Simulation summary

- tetragonal BaTiO3(100) with a t-HfO2(001) overlayer: r²SCAN+rVV10 work of separation 1.60 J/m², shortest distance across 1.92 Å, interface dipole 0.717 eV
- monoclinic ScNbO4(010) with a cubic Mo3Ge(100) overlayer: r²SCAN+rVV10 (remark: this method failed a lab check: work of separation) work of separation 1.54 J/m²
- Fm-3m Al(100) on Pm-3m BaNbO3(100): r²SCAN+rVV10 work of separation 1.78 J/m², shortest distance across 2.04 Å, contact potential 1.98 eV
- Imma MgB7(010) on Pnma Sb2Se3(100): r²SCAN+rVV10 work of separation 2.13 J/m², shortest distance across 2.03 Å, interface dipole -0.552 eV
- tetragonal Zr2Ni(101) with a tetragonal Sn(110) overlayer: r²SCAN+rVV10 work of separation 3.10 J/m², shortest distance across 2.55 Å, contact potential 0.962 eV
- NaCl-type GdSb(100) with a hexagonal Mg(0001) overlayer: r²SCAN+rVV10 work of separation 0.944 J/m², shortest distance across 2.83 Å, contact potential -0.242 eV
- tetragonal MgF2(101) with a rhombohedral InGaZnO4(11-20) overlayer, coincidence cell 2: r²SCAN+rVV10 work of separation 0.709 J/m², shortest distance across 1.91 Å, interface dipole -0.429 eV
- cubic CsBr(110) with an orthorhombic Y3TaO7(100) overlayer: r²SCAN+rVV10 work of separation 0.713 J/m², shortest distance across 2.71 Å, interface dipole -0.208 eV
- Pm-3m MgAg(110) on R-3m KSmS2(10-14), fit 2: r²SCAN+rVV10 (remark: this method failed a lab check: work of separation) work of separation 0.572 J/m²
- bct In(110) with a cubic HoTl(100) overlayer: r²SCAN+rVV10 work of separation 2.28 J/m², shortest distance across 3.16 Å, contact potential -0.601 eV
- monoclinic HfO2(10-1) with a hexagonal BN(0001) overlayer: r²SCAN+rVV10 work of separation 0.503 J/m², shortest distance across 1.53 Å, interface dipole 0.678 eV
- Pm-3m RuAl(110) on R-3m KTbS2(10-14): r²SCAN+rVV10 (remark: this method failed a lab check: work of separation) work of separation 1.45 J/m²
- cubic SiC2N4(100) with a scheelite ZrGeO4(001) overlayer: r²SCAN+rVV10 work of separation 1.05 J/m², shortest distance across 1.69 Å, interface dipole -1.36 eV
- rhombohedral LaCuO2(01-12) with a cubic GaAs(100) overlayer: r²SCAN+rVV10 work of separation 0.780 J/m², shortest distance across 2.00 Å, interface dipole 1.31 eV
- cubic AcH2(111) with a hexagonal Mo2GaC(0001) overlayer: r²SCAN+rVV10 work of separation 2.58 J/m², shortest distance across 1.83 Å, contact potential 2.33 eV
- rhombohedral CsICl2(01-12) with a face-centered cubic Rh(111) overlayer, coincidence cell 2: r²SCAN+rVV10 (remark: this method failed a lab check: work of separation) work of separation 1.41 J/m²